Simulation summary

Compound  Space group  Theory  Result
In32P31S  P-43m  r2SCAN+rVV10  crystallographic density D_x 4.72 g cm⁻³; energy relative to competing phases 16 meV per atom; E_coh 3.44 eV/atom; DOS at the Fermi level 0.10 per eV per atom
GaCo3Mn2  Immm  r2SCAN  theoretical bandgap 0.00 eV